CuS₂ (R3̄m, rhombohedral) was studied in r²SCAN, where its magnetization M equals 0.00 Bohr magnetons per atom.